First-principles data

According to DFT (PBEsol), Be<sub>2</sub>Cd<sub>2</sub>Sn<sub>3</sub>PbAs<sub>8</sub> [C2] has a V/N of 25.1 A^3/atom. At the HSEsol level, the (110) surface of ZrAu2Al [Fm-3m] (7.0 Å film) (remark: doubtful: it includes the strain energy of another functional's geometry) shows a specific surface energy of 1.60 J m⁻².